We ran PBEsol on HSE06 geometries on a substitutional Ti impurity (Ti_Si) in c-Si (charge -1, spin 1/2, about D2d symmetry, nucleus: Si with 4 Si at 2.34 to 2.36 Å, 5.98 Å from the atom with the most spin, mean of 8 alike) (remark: sensitive to the k-mesh; the isotropic part lacks core polarization) and found that its isotropic ²⁹Si hyperfine coupling a is 1.71 MHz and its axial ²⁹Si hyperfine coupling b (A∥ = a + 2b) is -0.37 MHz.
We ran PBEsol on HSE06 geometries on a Ti interstitial defect (Ti_i) in 4H-CSi (4H polytype, charge +2, spin 1, about C3v symmetry, nucleus: Si with 4 C at 1.78 to 2.05 Å and 1 Ti at 2.22 Å, 2.22 Å from the atom with the most spin, mean of 3 alike) (remark: the isotropic part lacks core polarization) and found that its isotropic ²⁹Si hyperfine coupling a is -11.1 MHz and its axial ²⁹Si hyperfine coupling b (A∥ = a + 2b) is -2.91 MHz.